Simulation summary

Ca3MgTe4 (space group P-3m1); r2SCAN+rVV10; magnetization M: 0.00 μB per atom
CoNiAl2 (space group Fm-3m); r2SCAN meta-GGA; magnetization M: 0.30 μB per atom